At the GGA-PBEsol level, HfMnPd₆ (P6₃/mmc) shows a ΔEf of -0.52 eV per atom.
At the r2SCAN+D3(BJ) level, ZrTiSnS6 (R3) shows a ΔEf of -1.27 eV per atom.
According to LDA, SbVS₄ (P2/m) (remark: doubtful: it includes the strain energy of another functional's geometry) has a ΔEf of -0.61 eV per atom.
According to optB88-vdW, G-phase Ti₆Ni₇Al₁₆ (remark: doubtful: it includes the strain energy of another functional's geometry) has a ΔEf of -0.57 eV per atom.
At the PET-OMAD-S (machine-learned potential) level, MgAg₃Ga₃ (R3̄m) shows a ΔEf of -0.04 eV per atom.
At the AM05 level, BeMg₂Te₂Se (Cm) (remark: doubtful: it includes the strain energy of another functional's geometry) shows a ΔEf of -0.66 eV per atom.
According to rev-vdW-DF2, Nb₃VO₁₀ (Pm) has a ΔEf of -2.69 eV per atom.
At the LDA level, Ag₃PTe₂S₂ (Pc) (remark: doubtful: it includes the strain energy of another functional's geometry) shows a ΔEf of -0.03 eV per atom.
According to vdW-DF-C09, Sn₂PtS₅Se (Cm) (remark: doubtful: it includes the strain energy of another functional's geometry) has a ΔEf of -0.54 eV per atom.
At the GGA-PBEsol level, Ta₃Mo₃C₄N₂ (P2) shows a ΔEf of -0.57 eV per atom.
At the GGA-PBEsol level, Ca₃La₆B₂CSn₃ (C2/m) shows a ΔEf of -0.35 eV per atom.
At the r²SCAN level, Ta₂V₄FeIr (Pm) shows a ΔEf of -0.24 eV per atom.
According to GGA-PBEsol, BaIrRhGa₅ (C2/m) has a ΔEf of -0.53 eV per atom.
According to r2SCAN-L, Si₂GeSn (Ama2) has a ΔEf of 0.17 eV per atom.
According to HSE, RuRh₂Ga₃ (P4/mmm) (remark: doubtful: it includes the strain energy of another functional's geometry) has a ΔEf of -0.82 eV per atom.
According to vdW-DF2, Pt9CuZn2 (P4/mmm) (remark: doubtful: it includes the strain energy of another functional's geometry) has a ΔEf of -0.07 eV per atom.
At the BEEF-vdW level, Au6Cu5 (Immm) (remark: doubtful: it includes the strain energy of another functional's geometry) shows a ΔEf of 0.02 eV per atom.
At the OFR2 level, NbPt2 (Immm) (remark: doubtful: it includes the strain energy of another functional's geometry) shows a ΔEf of -0.74 eV per atom.
According to PET-OMat-S (machine-learned potential), Hf₂ZrPdNiCuAl₃ (Pm) has a ΔEf of -0.59 eV per atom.
According to HSE, MgRuGa (Amm2) (remark: doubtful: it includes the strain energy of another functional's geometry) has a ΔEf of -0.33 eV per atom.
According to r²SCAN, Fe₂NiGa inverse Heusler alloy has a ΔEf of -0.18 eV per atom.
At the r²SCAN level, Sc₂SbTe (R3̄m) shows a ΔEf of -1.25 eV per atom.
According to r²SCAN, VPd₇ (I4/mmm) has a ΔEf of -0.18 eV per atom.
At the HSE level, Ag2In3 (C2/m) (remark: doubtful: it includes the strain energy of another functional's geometry) shows a ΔEf of -0.01 eV per atom.
According to GGA-PBEsol, Mo₂GaC (R3m) has a ΔEf of -0.19 eV per atom.
According to SevenNet-l3i5 (machine-learned potential), La3NiSi3 (Imm2) has a ΔEf of -0.74 eV per atom.
According to r²SCAN, Rh5Al (P4/mmm) has a ΔEf of -0.31 eV per atom.
At the GGA-PBEsol level, RbVN₂ (Fd3̄m) shows a ΔEf of -0.82 eV per atom.
At the r²SCAN level, KHg₂AlS₄ (I222) shows a ΔEf of -0.88 eV per atom.
At the r2SCAN+SOC level, HfZrTa₂Si₂ (I4mm) (remark: doubtful: it includes the strain energy of another functional's geometry) shows a ΔEf of -0.73 eV per atom.
According to GGA-PBEsol, Cu₂CdSiSe₃Te (Cm) has a ΔEf of -0.30 eV per atom.
According to GGA-PBEsol, ZrTa₃W₈ (P3m1) has a ΔEf of 0.05 eV per atom.